First-principles data

gaseous TaF5, name: tantalum pentafluoride by binary-encounter-Bethe (BEB) theory on G0W0 levels//ωB97X-D3(BJ) (remark: not checked against measurements) → total electron-impact ionization cross section Q_ion(20 eV) 1.12 Å², total electron-impact ionization cross section Q_ion(30 eV) 3.98 Å², total electron-impact ionization cross section Q_ion(50 eV) 7.09 Å², total electron-impact ionization cross section Q_ion(70 eV) 8.55 Å², total electron-impact ionization cross section Q_ion(100 eV) 9.31 Å², total electron-impact ionization cross section Q_ion(200 eV) 8.70 Å²
gaseous TeF6, name: tellurium hexafluoride by binary-encounter-Bethe (BEB) theory on G0W0 levels//ωB97X-D3(BJ) (remark: not checked against measurements) → total electron-impact ionization cross section Q_ion(20 eV) 0.808 Å², total electron-impact ionization cross section Q_ion(30 eV) 3.82 Å², total electron-impact ionization cross section Q_ion(50 eV) 7.33 Å², total electron-impact ionization cross section Q_ion(70 eV) 8.93 Å², total electron-impact ionization cross section Q_ion(100 eV) 9.75 Å², total electron-impact ionization cross section Q_ion(200 eV) 9.13 Å²